| compound | symmetry | system | theory | remark | result | expt. |
|---|---|---|---|---|---|---|
| Pt$_{3}$Te$_{5}$Se | R3, #146 | neutral selenium on the tellurium site (site 1 of 3), 36-atom supercell, elemental reference states | MACE-MPA-0 (machine-learned potential) | - | formation enthalpy 0.2 eV | - |
| GeBiSbTe₄ | P2₁/m, No. 11 | - | DFT-LDA | doubtful: it includes the strain energy of another functional's geometry | formation energy per atom -0.1 eV atom⁻¹ | - |
| CdZnSnO4 | Pmma | - | DFT (PBEsol) | - | cell parameter a 6.168 Å; unit cell dimension b 3.268 Å; lattice parameter c 8.950 Å | - |
| Ta3Ge5Si | C2 | (001) surface, 13.5 Å film | DFT (r2SCAN) | - | work function 4.5 eV | - |
| BaTeO$_{3}$(001) surface | P2$_{1}$/m, #11 | 13.5 Å thick | DFT-LDA | - | ionization energy 5.4 eV | - |
| Ti$_{2}$SeS(100) surface | Imm2, #44 | 5.0 Å thick | DFT (r2SCAN) | - | work function 3.9 eV | - |
| PbCl2-type BaCl$_{2}$ | - | substitutional lanthanum impurity at the barium site, doped with 12.5% lanthanum | HSE06@PBE | - | calculated maximum gap around the Fermi energy 5.236 eV; calculated E$_{LUMO}$ − E$_{HOMO}$ 0.633 eV; total spin moment per cell 0.997 Bohr magnetons; largest atomic spin magnetic moment 0.236 Bohr magnetons | - |
| MoZrP$_{2}$(11$\bar{2}$0) surface | P$\bar{6}$m2, #187 | 8.2 Å thick | DFT (PBEsol) | - | surface formation energy 2.3 J/m² | - |
| Ag(11$\bar{2}$0) surface | R$\bar{3}$m, #166 | 4.3 Å thick | DFT (PBEsol) | - | work function 4.4 eV | Ag (phase not stated): work function 4.26 eV (relatively uncertain, photoemission) |
| zinc-blende GaN | F-43m | neutral Ga vacancy, 32-atom cell, N-rich | r²SCAN+D4 | doubtful: it includes the strain energy of another functional's geometry | formation enthalpy 6.2 eV | - |
| B3 TiC(110) surface | - | 6.7 Å thick | DFT (PBE) | - | E$_{vac}$ − E$_{CBM}$ 3.4 eV | - |
| HfTiO4 | Pc | (010) surface, 4.7 Å film | DFT (PBE) | - | ionization energy 7.8 eV | - |
| L10 NiFe | P4/mmm | (110) surface, 10.5 Å film | DFT (PBEsol) | - | DOS near E$_{F}$ (about ±0.2 eV) 0.869 states/eV per atom; largest atomic spin magnetic moment 2.922 Bohr magnetons | - |
| Cs2PtC2 | P-3m1 | - | HSE06@PBE | - | calculated maximum gap around the Fermi energy 2.111 eV; calculated E$_{LUMO}$ − E$_{HOMO}$ 2.111 eV | - |
| Si$_{3}$GeC$_{2}$(010) surface | Cc, #9 | 10.1 Å thick | MS2 | - | E$_{vac}$ − E$_{CBM}$ 4.8 eV | - |
| FeRu$_{2}$V | Fm$\bar{3}$m, #225 | substitutional tantalum impurity at the vanadium site, doped with 25% tantalum | DFT (PBEsol) | - | cell parameter a 5.960 Å; doped-site bond distance d$_{avg}$, averaged over the 8 nearest neighbours 2.623 Å; change in average atomic volume 2.682 % | - |
| Zr3S4Se2 | C2/m | sheet, 2 layers | PBE+D3(BJ) | - | mean NN distance 2.578 Å; z$_{max}$ − z$_{min}$ of the atomic positions 9.180 Å; mean layer spacing 5.884 Å | - |
| Al$_{4}$P$_{3}$As | I2$_{1}$2$_{1}$2$_{1}$, #24 | - | DFT (PBE) | - | mean high-frequency relative permittivity 8.459 | - |
| MgCaAsBr | Pmm2, #25 | substitutional sulfur impurity at the arsenic site, site fraction 1/8 | DFT (PBE) | - | cell parameter a 4.593 Å; unit cell dimension b 4.734 Å; lattice parameter c 6.120 Å; doped-site bond distance d$_{avg}$, averaged over the 4 nearest neighbours 2.626 Å; change in average atomic volume -0.718 % | - |
| GeSe$_{2}$ | P$\bar{3}$m1, #164 | neutral selenium-site vacancy, selenium-rich, 27 atoms/cell | DFT (PBE) | doubtful: it includes the strain energy of another functional's geometry | formation enthalpy 0.1 eV | - |
| SnSrO$_{3}$ | Imma, #74 | neutral strontium on the tin site, 30-atom supercell, elemental reference states | revPBE+D3(BJ) | doubtful: it includes the strain energy of another functional's geometry | formation enthalpy 3.0 eV | - |
| Fe$_{2}$STe | P2$_{1}$/m, #11 | isolated sheet, number of layers: 1 | DFT-LDA | - | work function 4.6 eV | - |
| Pb4S2SeTe | P-1 | neutral Te vacancy, 32-atom cell, from the pure elements | PET-OMAD-S (machine-learned potential) | - | formation enthalpy 1.9 eV | - |
| Cd$_{2}$AsI | R3m, #160 | neutral cadmium-site vacancy (4-fold site), 28-atom supercell, elemental reference states | DFT (PBEsol) | - | formation enthalpy 0.8 eV | - |